DFT results

bare Mo(110) versus α-cristobalite SiO2(101) with 4.9 NH2 per nm², initial uptake of MoOCl4 with no inhibitor, precursor pressure at the surface 10 Pa
functional: transition-state theory on r²SCAN+rVV10 (no better than guessing on published processes)
remark: this method missed its lab check on sticking probabilities; first steps on ideal surfaces, not a film's selectivity; the slab has a lower form; this approach missed its lab check on selectivity; uptake on Mo(110) may be too high
log10 of the uptake rate on Mo(110) over that on aminated cristobalite (250 °C): 1.4
log10 of the uptake rate on Mo(110) over that on aminated cristobalite (400 °C): 2.3
log10 of the uptake rate on Mo(110) over that on aminated cristobalite (550 °C): 2.8